DFT results

Al₂B₃As₃P₂ (space group Cm); revPBE+D3(BJ) (remark: doubtful: it includes the strain energy of another functional's geometry); energy of mixing ΔE_mix (reference states: Al₂B₃P₅ and Al₂B₃As₅, both in space group Cm) 21.56 meV/atom